The band of the Ru-N stretch of NH2 bonded to N and Ru (mixed with the skeletal bend at NH bonded to N and Ru; one mode per cell) at the reacting site after the step O-Ru(EtCp)* + N2H4 → O-Ru(NHNH2)* + EtCpH (earlier: Ru(EtCp)(dmpd) binds at O-H and loses dmpd as Hdmpd; dmpd = 2,4-dimethylpentadienyl) on α-cristobalite SiO2(101) with a single-silanol density of 4.9 nm⁻² (simulation cell of 1.6 nm²) was studied in r2SCAN+rVV10 (remark: not checked against measurements; the product may have lower forms; less sure, as it couples to atoms that were held), where its IR intensity per cell with the field normal to the surface equals 4.1 km/mol.